With HSEsol, we obtain for Pb4Se2SnTe3 (Cm, monoclinic) a computed band gap of 0.79 eV.